| Crystal | Space group | Theory | Result |
|---|---|---|---|
| monoclinic Mo1 O6 Sc1 Sr2 | P2_1/c, No. 14 | r2SCAN+U | elastic modulus c44 76.4 GPa; elastic modulus c55 86.7 GPa; elastic modulus c66 94.5 GPa; elastic modulus c15 1.4 GPa; elastic modulus c25 0.1 GPa; elastic modulus c35 -8.1 GPa |
| monoclinic ZnSeO3 (zinc selenite) | P2_1/c, No. 14 | HSE06 | calculated electronic band gap 5.31 eV |